Calculated properties

transition state of the gas-phase abstraction Ni(dmap)2 + H → Ni(CH3N(CH3)CH2CH(CH2)O)(dmap) + H2, doublet path; dmap: 1-dimethylamino-2-propoxide | ωB97X-D3(BJ) (remark: spin-contaminated) | length of the breaking C–H bond 1.41 Å | MBO of the breaking C–H bond 0.42 | d(H–H) of the forming bond 0.92 Å | Mayer BO (H-H, forming) 0.56
gas-phase dissociative ionization e⁻ + Hf(SMe)4 → Hf(SMe)3 + SMe⁺ + 2 e⁻ | PBE0-D3(BJ)//ωB97X-D3(BJ) (remark: not checked against measurements) | thermochemical threshold E_th(0 K) 13.06 eV
Si(111), with one H on each top Si atom, ordered monolayer of the alkyne C12H5F17 (Si-H* + R-C≡CH → Si-CH=CHR*, R = 1H,1H,2H,2H-perfluorodecyl), 2.61 molecules per nm², 1 per cell | rev-vdW-DF2 | number of gauche torsions along the tails, N_g 0 per cell | mean number of surface anchoring bonds 1 per molecule | bond distance between the adsorbate C and the surface Si 1.87 Å
gas-phase dissociative electron attachment e⁻ + RuMe(CO)2 → RuMe(CO)⁻ + CO | B2GP-PLYP-D3(BJ)//ωB97X-D3(BJ) (remark: not checked against measurements; a ground state's spin is unsure) | thermochemical threshold E_th(0 K) 0.51 eV
low-density amorphous InGaZnO4 (5.53 g/cm³), Ga atom (bonded to 5 O at 1.85 to 2.23 Å), quenched sample no. 8, free of defects | r2SCAN (remark: such values missed their lab check; a learned potential made the glass) | ⁷¹Ga quadrupole coupling C_Q (eQV_zz/h) -14.7 MHz | EFG tensor asymmetry 0.16
bare Ru(0001) substrate, ordered monolayer of the thiol C4H10S (R-SH → RS* + ½ H2, R = butyl), molecular coverage 4.54 nm⁻², 2 per periodic cell | rev-vdW-DF2 (remark: not checked against measurements) | monolayer formation energy per molecule from the uncoated substrate and the vapor (negative values favorable) -2.40 eV | monolayer formation energy per unit area from the uncoated surface and the gas (negative if favourable) -10.9 eV/nm² | work function of the bare surface 5.33 eV
cobalt monosilicide (CoSi) (P213, no. 198), free-standing 0.66 nm thick (100) film, 12 atomic layers, both surfaces ending in Co/Si, truncated 0.87 Å above the next Co/Si layer, ordered top-side O adsorbate layer, 5.2 × 10¹⁴ atoms/cm² | RPBE on rescaled r2SCAN geometries | DOS at E_F per conductor atom 0.362 states/(eV atom)
(101) face of alpha-cristobalite SiO2 with 2.4 O-bound trimethylsilyl groups and 2.4 OH groups per square nanometre, surface C atom (bonded to 3 H, and to C of the adsorbate; 1.1 Å below the adsorbate-free surface's top heavy atom) beside reacted EtCOOH (turned into C4H9O2 (with CH3 from the slab, on Si)), surface concentration Γ = 0.61 nm⁻² | HSE06 ΔSCF on r2SCAN+rVV10 geometries (remark: its lab check passed, but had no case like this; one of several forms of this termination; other products may be lower) | C 1s binding energy (referenced to the vacuum level of the adsorbate-free surface, calibrated to one measured line) 289.35 eV
gaseous TiF4(CO), name: carbonyltetrafluorotitanium | ωB97X-D3(BJ) | shortest center-to-ligand Ti-F distance 1.743 Å | longest Ti(center)–F(ligand) distance 1.754 Å | titanium–carbon distance 2.756 Å | smallest carbon–titanium–fluorine angle 76 deg | max. bond angle C-Ti-F 180 deg | smallest F–Ti–F valence angle 104 deg
fluorinated monoclinic HfO2(001), with 7.6 bridging F per nm², recoil ejection of Hf from the surface, kick along the outward normal to the Hf atom, which has 4 Hf-O and 2 Hf-F bonds to the surface and lies 1.13 Å below the highest atom, 1.06 nm² cell at 0 K, one trajectory after a recoil of 17.35 eV | r2SCAN molecular dynamics (remark: may be off, as the trajectory didn't conserve energy well) | Hf kinetic energy perpendicular to the surface at 13.72 fs 14.71 eV | Hf kinetic energy perpendicular to the surface at 25.44 fs 12.10 eV | Hf kinetic energy perpendicular to the surface at 41.09 fs 9.49 eV | Hf kinetic energy perpendicular to the surface at 58.63 fs 7.22 eV | Hf kinetic energy perpendicular to the surface at 76.63 fs 4.49 eV | Hf kinetic energy perpendicular to the surface at 103.55 fs 2.30 eV
interstitial F atom beneath the tetragonal WSi2(112) surface with Si termination, 1.2 F atoms/nm², lowest-energy site within 2.15 Å below the surface | rev-vdW-DF2 | largest atomic displacement in the host lattice 1.19 Å | E_strain(host) 1.72 eV
gas-phase electron-impact dissociative ionization e + InCl2(OH) → InCl(OH)⁺ + Cl + 2e | CCSD(T)//ωB97X-D3(BJ) (remark: not checked against measurements) | thermochemical threshold E_th(0 K) 11.65 eV
Ti-doped layered hexagonal Al0.67Sc0.33N with charge-compensating cation vacancies (Ti on 18.8%, vacancies on 6.25% of cation sites), layers held flat, stress-free, Al20Sc16Ti9N48 SQS supercell, one configuration | HSE06 on r2SCAN+rVV10 geometries (remark: this method missed its lab check) | calculated band-gap energy (counting any defect levels) 2.1 eV
organosilicate glass (SiCOH) with two methyl groups to three Si (modelled as Si27C18O45H54), reaction Si-O + H2O → Si-OH + H-O of one molecule with one Si-O bond, at one 1.63 Å bond picked for a low transition state, with the attacked Si bonded to 4 O, and the leaving O to 2 Si at an angle of 126° to the bond, in the product | r2SCAN+rVV10 (remark: the glass is a bond-switching model) | distance of the departing oxygen atom from the attacked silicon atom 3.41 Å | distance between the attacked Si and the O of the molecule 1.62 Å | r(O_mol···H_transferred) 3.50 Å | distance between the leaving-group oxygen and the transferring hydrogen 0.97 Å
amorphous Ga2O3, Ga atom (neighbours O at 1.86, 1.88 and 1.90 Å; H at 1.56 Å; nearest metal Ga at 2.90 Å; 1.56 Å from the defect) at an O vacancy holding two H (charge 0; as two H on metals; the missing O was bonded to 3 Ga; nearest metals Ga at 1.7 Å, Ga at 1.9 Å, Ga at 2.1 Å, Ga at 2.9 Å and Ga at 3.2 Å) | LAK ΔSCF on r2SCAN geometries (remark: not checked against measurements; a learned potential made the glass) | ΔBE(Ga 2p) relative to the Ga mean in the defect-free film 0.44 eV
H adsorbed on clean Cu(110), coverage 2.8 nm⁻², removal of one surface atom as CuH(g), simulation cell with a 0.72 nm² cross-section parallel to the surface | rev-vdW-DF2//r2SCAN+rVV10 (remark: not checked against measurements; an upper bound) | lowest removal energy found among the sites, with any ligands supplied by the surface 3.38 eV
second transition state for cleavage of the Si-N bond in the silicon nitride cluster model Si(OH)3-NH2 by aqueous OH⁻, 1 further explicit water, etchant at 1 mol/L, associative path; at this point: H transfer | ωB97M-V/SMD//B3LYP-D4 | Si-N Wiberg bond order (bond to the leaving group) 0.53 | partial charge on the central Si from IAO population analysis 1.83 e | IAO partial charge of the leaving nitrogen atom -0.91 e
rutile TiO2 with 1 Ge for Ti in 8 formula units, (101) film clamped to the lattice of MoO2, space group P1, the ideal rutile cell's axes | LDA (remark: not checked against measurements; the cell is polar, so this may be a frozen ferroelectric's response; undoped rutile TiO2 comes out much too soft; includes local shifts around the defects) | ionic polarisation using formal charges 3.6 μC/cm2
bare TiN(100) slab, reaction [C5H4N]* + Hf(NMe2)4 → NMe2* + [C5H4N]Hf(NMe2)3* (Hf(NMe2)4 = tetrakis(dimethylamido)hafnium) at a full inhibitor layer of pyridine (bound by pyridine → C5H4N* + ½ H2; 4.5 per nm²), 1.78 nm² supercell, gas pressure 10 Pa | transition-state theory on optB88-vdW//r2SCAN+rVV10 (remark: not checked against measurements; from a constrained structure, not a true saddle; with estimated vibrations) | activation energy for reaction out of the adsorbed state from the Arrhenius equation at 250 °C 5.85 eV | log10 of the first-order rate constant for reaction of the adsorbed species, in s⁻¹, at 250 °C -48.5 | log10 of the fraction of impinging molecules that react at 250 °C -60.5
the gas-phase dissociative ionization e⁻ + TiCpMe3 → TiMe3 + Cp⁺ + 2 e⁻ | PBE0-D3(BJ)//ωB97X-D3(BJ) (remark: not checked against measurements) | thermochemical threshold E_th(0 K) 11.90 eV
β-silicon nitride, antimony diffusing interstitially, path: the lowest for long-range travel along one line, charge +1 | r2SCAN (remark: not checked against measurements) | minimum eigenvalue of ΔP_ij = P_ij(saddle) − ⟨P_ij(ground state)⟩, averaged over orientations, P being the elastic dipole tensor (positive for expansion) -1.2 eV | intermediate principal value of the saddle-point elastic dipole tensor relative to the orientation-averaged ground state (positive = expansive) 0.4 eV | ΔP_max, largest principal elastic dipole of the transition state after subtracting the orientation-averaged ground-state dipole (positive for dilatation of the crystal) 0.4 eV
H⁺ fragment ion production via e⁻ + WH2Cl3 → WHCl3 + H⁺ + 2e⁻ in the gas phase | r2SCAN-D4//ωB97X-D3(BJ) (remark: not checked against measurements; a structure keeps a stray imaginary mode) | thermochemical threshold E_th(0 K) 15.82 eV
gaseous BBr⁻, doublet, anion of: boron monobromide | ωB97X-D3(BJ) | boron–bromine distance 2.111 Å
gaseous Si(NMe2)(OMe)3, name: (dimethylamino)trimethoxysilane | binary-encounter-Bethe (BEB) theory on Hartree-Fock orbitals with an ωB97M-V threshold (remark: not checked against measurements) | total electron-impact ionization cross section at 10 eV 0.261 Å² | total electron-impact ionization cross section at 12 eV 0.589 Å² | total electron-impact ionization cross section at 15 eV 1.99 Å² | total electron-impact ionization cross section at 20 eV 6.15 Å² | total electron-impact ionization cross section at 30 eV 13.5 Å² | total electron-impact ionization cross section at 50 eV 20.3 Å²
bare NiSi(010), in the setting Pnma, whose b is the shortest axis, intact adsorbed SOCl2, coverage 0.89 per nm² | r2SCAN on r2SCAN+rVV10 geometries (remark: the thin slab distorts; the surface is metastable, as it has a lower form; at best metastable, as a reacted form is lower) | WF after adsorption 4.94 eV
bare Mo(110), reaction Mo(CO)6 → Mo(CO)5* + CO* at a full inhibitor layer of hexanethiol (bound by HexSH → C6H13* + S* + ½ H2; 2.6 per nm²), 1.54 nm² cell | r2SCAN+rVV10 (remark: other bonds change too; the inhibitors move aside, over an unknown barrier) | smaller reactive Mo-C separation at the transition state 1.95 Å | max of the two reacting Mo-C distances at the TS 2.69 Å | reacting Mo-Mo distance at the TS 2.86 Å
MeOH adsorbed on diamond(100)-(2×1), with one H on each dimer atom, coverage 0.99 per nm², intact | rev-vdW-DF2//r2SCAN+rVV10 (remark: not checked against measurements) | adsorption energy (negative if bound) -0.17 eV
the I2 stacking fault on (0001) in a random wurtzite Al0.833Y0.167N alloy, without segregation | r2SCAN (remark: one plane may not have kept its fault) | dilatation normal to the fault 0.098 Å
Si2N2O (Cmc21), Sn on Si's site, in its lowest form at each charge | HSE06 (remark: not checked against measurements) | relaxation volume in charge state 0 11.3 Å³ | slope of the defect formation energy versus biaxial strain in the (001) plane (tensile positive) for charge state 0 -173 meV/% | dE_f/dε (uniaxial stress ∥ [100], tensile ε > 0, q = 0) -79 meV/%
gas-phase electron-impact dissociative ionization e + NH2 → NH⁺ + H + 2e | PBE0-D3(BJ)//ωB97X-D3(BJ) (remark: not checked against measurements; a ground state's spin is unsure) | thermochemical threshold E_th(0 K) 17.60 eV
the gas-phase dissociative ionization e⁻ + Sn(NMe2) → Sn⁺ + NMe2 + 2 e⁻ | PBE0-D3(BJ)//ωB97X-D3(BJ) (remark: not checked against measurements) | thermochemical threshold E_th(0 K) 9.60 eV
vacancy-compensated Ba-doped Pca2₁ HfO2, Ba on 6.25% of cation sites and vacancies on 3.12% of O sites, stress-free, Hf30Ba2O62 SQS supercell, one configuration | r2SCAN+rVV10 (remark: not checked against measurements) | unit-cell edge length a 5.278 Å | unit-cell parameter b 5.013 Å | c 5.103 Å